DFT results

[r2SCAN+U] Zn3Mn5O8 [I-43m]: magnetisation with spins free to turn = 0.14 T, net moment per magnetic atom with spins free to turn = 0.49 μB
[r2SCAN+rVV10] Cu3InAlBi3 [P-1]: formation energy = -0.07 eV/atom
[r2SCAN] NiGe3 [P-1]: formation energy = -0.07 eV/atom
[r2SCAN] Zn3BN3 [R32]: density = 5.11 g/cm³, cohesive energy = 3.57 eV/atom, states at Fermi level = 0.201 per eV per atom
[r2SCAN] Ba3Mn2As2Te2 [I4/mmm], (107) face: ionization potential = 3.66 eV
[r2SCAN] MoMn [Cmme], (010) surface: work function = 4.46 eV
[G0W0 from r2SCAN] MgAlSiN3 [Cc]: calculated least direct gap by G0W0 with spin-orbit coupling = 6.59 eV, calculated excess of the least direct gap over the band gap by G0W0 with spin-orbit coupling = 0.30 eV
[r2SCAN] Nb3VBe4B4 [P-6m2], (20-21) face: surface energy = 3.24 J/m2
[r2SCAN] aluminium titanate [C2/c]: formation energy = -3.26 eV/atom [experimental value: Al2TiO5 (Cmcm): formation enthalpy = -3.3775 eV/atom (298 K)]
[r2SCAN+rVV10] RbCuS [Cmcm]: shear modulus = 9 GPa, Young's modulus = 24 GPa
[r2SCAN] Sr5P2O2 [Cmmm]: magnetic moment = 0.00 μB/atom
[r2SCAN] MnIrAl [P4/mmm]: magnetic moment = 0.00 μB/atom